Simulation summary

formula, method, remark, result
P-3m1 CaMg2N2(0001) on Fdd2 Ba3P4(100), r²SCAN+rVV10 with HSE06 band edges, -, valence-band offset (film minus the substrate) -0.44 eV; conduction-band offset (film minus the substrate) 1.80 eV
ZnSnSb2(110) [I-42d]/InSb(110) [F-43m], HSE06, not checked against measurements, valence-band offset (film minus the substrate) 0.09 eV; conduction-band offset (film minus the substrate) 0.36 eV
P-43m Cu3VS4(100) on Cmc21 Bi2SiO5(100), r²SCAN+rVV10 with HSE06 band edges, -, valence-band offset (film minus the substrate) 1.79 eV
GaAs(110) [F-43m]/ZrMo2O8(001) [C2/c], r²SCAN+rVV10 with HSE06 band edges, -, valence-band offset (film minus the substrate) 4.02 eV; conduction-band offset (film minus the substrate) 0.99 eV
Si3Ge(110) [P-4m2] [diamond structure (100)]/Ca2SnO4(010) [Pbam], r²SCAN+rVV10 with HSE06 band edges, -, valence-band offset (film minus the substrate) 3.21 eV; conduction-band offset (film minus the substrate) -0.44 eV
Lu2O3(100) [Ia-3]/SiO2(001) [P41212], r²SCAN+rVV10 with HSE06 band edges, -, valence-band offset (film minus the substrate) 1.25 eV; conduction-band offset (film minus the substrate) -0.59 eV
BP(110) [F-43m]/Bi2O3(11-1) [P21/c], r²SCAN+rVV10 with HSE06 band edges, -, valence-band offset (film minus the substrate) 1.30 eV
Bi2O2Te(101) [I4/mmm]/RbHoS2(11-20) [R-3m], r²SCAN+rVV10 with HSE06 band edges, 4f levels left out, valence-band offset (film minus the substrate) 0.66 eV
"InSb(110) [F-43m]/HgCdTe2(100) [P-4m2] [zincblende (110)], fit 2", r²SCAN+rVV10, not checked against measurements, valence-band offset (film minus the substrate) 0.38 eV; conduction-band offset (film minus the substrate) 0.21 eV
LaFeO3(100) [Pnma]/MgAl2O4(110) [Fd-3m], r²SCAN+rVV10 with HSE06 band edges, -, valence-band offset (film minus the substrate) 0.99 eV; conduction-band offset (film minus the substrate) -2.63 eV
Pnma CaTiO3(001) on F-43m ZnSe(110), r²SCAN+rVV10 with HSE06 band edges, -, valence-band offset (film minus the substrate) -2.59 eV; conduction-band offset (film minus the substrate) -1.00 eV
Ge(110) [Fd-3m]/ZnSiAs2(110) [I-42d], r²SCAN+rVV10, not checked against measurements, valence-band offset (film minus the substrate) 0.72 eV; conduction-band offset (film minus the substrate) -0.24 eV